First-principles data

Compound & Space group & System & Functional & Remark & Result \\
\hline
orthorhombic LiSr$_2$Ge$_3$ & Fmmm & r2SCAN structure, axes a < b < c & r2SCAN with spin–orbit coupling & - & ballistic-limit conductance per cross-sectional area, current crossing the (001) plane 0.0709 ×10¹⁵ S/m²; ballistic-limit conductance per cross-sectional area, current crossing the (100) plane 0.108 ×10¹⁵ S/m²; ballistic-limit conductance per cross-sectional area, current crossing the (010) plane 0.0538 ×10¹⁵ S/m²; ballistic-limit conductance per cross-sectional area, current crossing the (110) plane 0.0865 ×10¹⁵ S/m²; ballistic-limit conductance per cross-sectional area, current crossing the (101) plane 0.100 ×10¹⁵ S/m²; ballistic-limit conductance per cross-sectional area, current crossing the (011) plane 0.0672 ×10¹⁵ S/m² \\
hydroxylated α-cristobalite SiO$_2$(101) (single silanols, 4.9 OH/nm²) & - & C atom (in a molecule with no bond to the surface; bonded to 2 H, O and C; one of 4 alike) of intact adsorbed Si(OEt)4, coverage 0.61 per nm² & PBEsol ΔSCF on r2SCAN+rVV10 geometries & not checked against measurements & core-level C 1s binding-energy shift (relative to C bonded to 2 H, O and C in gaseous Si(OEt)4) 0.41 eV \\
the reaction MoCl5(g) + 2 SiCl4(g) + 13/2 H2(g) → MoSi2(s) + 13 HCl(g) & - & - & rev-vdW-DF2 & this method missed its lab check, putting depositions too far uphill & reaction energy from total electronic energies 5.17 eV; reaction free energy at 200 °C with each gas at 1 bar 2.63 eV; reaction free energy at 300 °C with each gas at 1 bar 2.09 eV; reaction free energy at 400 °C with each gas at 1 bar 1.56 eV \\
CH$_3$C(N)CH$_2$O* → CH$_3$C(N)CHO* + H* on Cu(111) & - & - & rev-vdW-DF2 & not checked against measurements & energy of reaction with all species adsorbed separately 0.16 eV \\
fluorinated (111)-oriented slab of bixbyite Y$_2$O$_3$ with 3.1 × 10¹⁴ fluorine atoms per cm² & - & reaction Y(acac)2* + F* + Sn(acac)2(g) → Y(acac)3* + SnF(acac)(g) at a top Y atom (originally bonded to 3 O and 3 F), 1.94 nm² cell & rev-vdW-DF2//r2SCAN+rVV10 & not checked against measurements; a state may be metastable & energy of reaction for ligand uptake 0.44 eV \\
NH$_2$NH adsorbed on the Mo(110) surface precovered with 3.6 × 10^14 Br atoms/cm² & - & 1.12 nm² cell & RPBE//rev-vdW-DF2 & the same calculation in rev-vdW-DF2 missed its lab check on clean surfaces & formation energy (reference species: NH$_3$(g), H$_2$(g)) 0.83 eV; shift in adsorption energy vs. the clean surface (positive if weaker) 0.27 eV \\
cyclo[CH$_2$CH$_2$CH$_2$CH$_2$CH$_2$CH$_2$]* -> cyclo[CH$_2$CH$_2$CH$_2$CH$_2$CH$_2$CH]* + H* on Si-terminated Mo$_3$Si(110) & - & - & RPBE//rev-vdW-DF2 & the barrier may be too low, as DFT didn't follow the whole path; the reactant is unbound in this method, so this means little & energy barrier for the surface reaction from the adsorbed initial state 1.59 eV \\
substrate-free Hf$_{0.5}$Zr$_{0.5}$O$_2$ film with a thickness of 8 cation layers, cut parallel to the (011) plane of the polar Pca21 crystal & - & polar axis c, Hf and Zr in alternate planes, with 1 H2O taken up on each face and 1 × (H⁺ taken off on the positive face and H⁺ added on the negative face) per 37 Å² cell & r2SCAN+rVV10 & not checked against measurements & γ$_{surf}$ (mean of both faces, relative to the crystal and free H2O at 0 K) 1.02 J/m²; E$_{rel}$ w.r.t. monoclinic P21/c bulk and H$_2$O(g) at 0 K 338.5 meV per cation; E$_{rel}$ of the parent crystal (reference: bulk monoclinic P21/c) 38.7 meV per cation \\
dissociation of IrCl(CO)$_3$ into Ir(CO)$_3$ and Cl in the gas phase & - & - & CCSD(T)//ωB97X-D3(BJ) & not checked against measurements & bond cleavage energy at 0 K 4.01 eV \\
amorphous In-Ga-Zn oxide (In:Ga:Zn = 1:1:4) & - & In atom (bonded to 5 O; to 6 O without the defect; 2.39 Å from the defect) at an O vacancy holding one H (charge +1; as H on metal; the missing O was bonded to 1 In and 3 Zn; nearest metals Zn at 1.9 Å, Zn at 1.9 Å, Zn at 1.9 Å, In at 2.4 Å and Zn at 3.4 Å) & LAK on r2SCAN geometries & such values missed their lab check, which had only other elements; a learned potential made the glass & ¹¹⁵In NQCC (C_Q) -393 MHz \\
electron-induced heterolytic cleavage SiH$_2$FBr → SiHFBr⁺ + H⁻ in the gas phase & - & - & CCSD(T)//ωB97X-D3(BJ) & not checked against measurements & 0 K thermochemical threshold energy 11.14 eV \\
3C-SiC & - & zinc atom occupying a carbon lattice site & r2SCAN with HSE06 band edges & a further charge may be stable & max. stable charge state q 4 e; lowest thermodynamically stable charge state 0.00 e \\